Computed values

When TiH2(BH4) [Pban] is calculated with GGA-PBE, the density is 2.18 g/cc, the energy above the convex hull of competing phases is 196 meV/atom, the cohesive energy is 3.24 eV/atom and the D(EF) is 0.29 per eV per atom.
We ran r2SCAN+rVV10 on Tl2TeCl6 [Fm-3m] and found that its density is 4.97 g/cc, its energy above the convex hull of competing phases is -45 meV/atom and its cohesive energy is 2.71 eV/atom.
When CsK4AuSn4 [I-4] is calculated with r²SCAN, the density is 3.86 g/cc, the energy above the convex hull of competing phases is 32 meV/atom and the cohesive energy is 2.39 eV/atom.
When K2AuSb [Cmcm] is calculated with r²SCAN, the density is 4.86 g/cc, the energy above the convex hull of competing phases is -42 meV/atom and the cohesive energy is 2.54 eV/atom.
When KTaO2 [R-3m] is calculated with r2SCAN+rVV10, the density is 8.40 g/cc, the energy above the convex hull of competing phases is 147 meV/atom and the cohesive energy is 6.08 eV/atom.
When BeP3 [I-42d] is calculated with r²SCAN, the density is 2.63 g/cc, the energy above the convex hull of competing phases is 262 meV/atom, the cohesive energy is 3.53 eV/atom and the D(EF) is 0.55 per eV per atom.
We ran r2SCAN+rVV10 on Na3InCl6 [Cmcm] and found that its density is 2.54 g/cc, its energy above the convex hull of competing phases is 20 meV/atom and its cohesive energy is 3.25 eV/atom.
We ran GGA-PBE on Mg2NiN2 [I4/mmm] and found that its density is 3.90 g/cc, its energy above the convex hull of competing phases is 120 meV/atom, its cohesive energy is 4.03 eV/atom and its D(EF) is 0.29 per eV per atom.
We ran r2SCAN+rVV10 on SrPbMnO4 [P4/mbm] and found that its density is 7.62 g/cc, its energy above the convex hull of competing phases is 81 meV/atom, its cohesive energy is 5.06 eV/atom and its D(EF) is 0.01 per eV per atom.
When MnFeTaO6 [P-42_1m] is calculated with r²SCAN, the density is 6.89 g/cc and the cohesive energy is 5.97 eV/atom.
When Sc3Zr2Ru2Al3 [P4/mmm] (non-spin-polarized) is calculated with r²SCAN, the density is 5.46 g/cc, the cohesive energy is 5.25 eV/atom and the D(EF) is 0.365 per eV per atom.
We ran GGA-PBEsol on TcMnSi2 [P2_1] and found that its density is 7.03 g/cc and its D(EF) is 0.64 per eV per atom.
When RbHg3Te [P-6m2] is calculated with r²SCAN, the density is 7.59 g/cc, the cohesive energy is 1.16 eV/atom and the D(EF) is 0.42 per eV per atom.
We ran GGA-PBE on Li2YSi2 [I4/mmm] and found that its density is 2.94 g/cc, its energy above the convex hull of competing phases is 22 meV/atom, its cohesive energy is 3.80 eV/atom and its D(EF) is 0.26 per eV per atom.
We ran r2SCAN+rVV10 on NiBi2 [C2/m] and found that its density is 11.26 g/cc, its cohesive energy is 3.33 eV/atom and its D(EF) is 0.451 per eV per atom.
We ran GGA-PBE on Ba2YRuO6 [Fm-3m] and found that its density is 6.29 g/cc, its energy above the convex hull of competing phases is -52 meV/atom and its cohesive energy is 5.81 eV/atom.
When Na2Ti2Sb2O [I4/mmm] is calculated with GGA-PBE, the density is 4.60 g/cc, the energy above the convex hull of competing phases is -36 meV/atom, the cohesive energy is 4.12 eV/atom and the D(EF) is 0.55 per eV per atom.
When LaBiO2Te [Cmcm] is calculated with r2SCAN+rVV10, the density is 8.02 g/cc, the energy above the convex hull of competing phases is 18 meV/atom and the cohesive energy is 5.17 eV/atom.
When CoNi4Sn [F-43m] is calculated with r²SCAN, the density is 9.27 g/cc, the cohesive energy is 4.32 eV/atom and the D(EF) is 0.979 per eV per atom.
When RhSb [P6_3/mmc] is calculated with r²SCAN, the density is 9.74 g/cc, the energy above the convex hull of competing phases is 8 meV/atom, the cohesive energy is 4.51 eV/atom and the D(EF) is 0.43 per eV per atom. In experiments on RhSb (Pnma), the density is 10.27 g/cm³ (X-ray).
We ran r²SCAN on BaCaSi2N4 [P2_1] and found that its density is 4.24 g/cc, its energy above the convex hull of competing phases is 67 meV/atom and its cohesive energy is 5.41 eV/atom.
When K2LiAlH6 [R-3m] is calculated with GGA-PBE, the density is 1.57 g/cc, the energy above the convex hull of competing phases is -30 meV/atom and the cohesive energy is 2.32 eV/atom. In the lab, K2LiAlH6 (R-3m) shows a density of 1.571 g/cm³.
When Rb3VS4 [I-43m] is calculated with GGA-PBE, the density is 2.77 g/cc, the energy above the convex hull of competing phases is 63 meV/atom and the cohesive energy is 3.63 eV/atom.
When La2ThPt3Ge3 [Amm2] is calculated with r²SCAN, the density is 10.67 g/cc, the energy above the convex hull of competing phases is 18 meV/atom, the cohesive energy is 5.90 eV/atom and the D(EF) is 0.61 per eV per atom.
When LuOBr [P4/nmm] is calculated with optB86b-vdW, the density is 7.64 g/cc and the energy above the convex hull of competing phases is 18 meV/atom.
We ran r²SCAN on cubic Zn(CN)2 [P-43m] and found that its density is 1.91 g/cc, its energy above the convex hull of competing phases is 284 meV/atom and its cohesive energy is 5.09 eV/atom. In experiments on Zn(CN)2 (P-43m), the density is 1.852 g/cm³ (C3, cubic).
When inverse Heusler Mn2NiGa [F-43m] is calculated with r²SCAN, the density is 7.64 g/cc, the energy above the convex hull of competing phases is 27 meV/atom, the cohesive energy is 3.74 eV/atom and the D(EF) is 0.49 per eV per atom.
We ran GGA-PBE on PrLuO3 [Pnma] and found that its density is 8.19 g/cc and its energy above the convex hull of competing phases is 15 meV/atom.
When CaCO2(BF4)F [C222_1] is calculated with r²SCAN, the density is 2.05 g/cc and the cohesive energy is 5.45 eV/atom.
When CaV2O5 [Cmcm] is calculated with r2SCAN+rVV10, the density is 3.24 g/cc, the energy above the convex hull of competing phases is 85 meV/atom and the cohesive energy is 6.16 eV/atom.
We ran r2SCAN+rVV10 on alpha-TiCl3 [R-3] and found that its density is 2.73 g/cc, its energy above the convex hull of competing phases is -73 meV/atom and its cohesive energy is 4.20 eV/atom. As measured, it has a density of 2.66 g/cm³ (α, 293 K, pycnometry). As measured, TiCl3 (phase not stated) has a cohesive energy of 3.93 eV per atom (heats of formation).
When BaPt [Fm-3m] is calculated with GGA-PBE, the density is 8.31 g/cc, the energy above the convex hull of competing phases is 148 meV/atom and the cohesive energy is 4.36 eV/atom.